Computed values

Compound; Space group; Case; Theory; Remark; Result
Sc4BiAsSe2; P2/m; S substituting for Se (site 2 of 2), 1 in 8; MS-B86bl; doubtful: it includes the strain energy of another functional's geometry; substitution energy E_sub -0.49 eV
ScSbSe2Te; P1, no. 1; neutral Sc vacancy defect (Vac_Sc) (next to 3 Se and 3 Te), vs. pure elements, 40 atoms/cell; PET-MAD-S 1.6+D3(BJ) (machine-learned potential); -; E_form 5.14 eV
Hf3VS2Se6; Cm, no. 8; -; r²SCAN+D3(BJ); -; average spacing between neighboring layers 6.063 Å
Sr2Ag; -; (101)-oriented film, ca. 10 Å thick, outermost strontium exchanged for barium; hybrid DFT (HSE06); -; calculated E_g 0.00 eV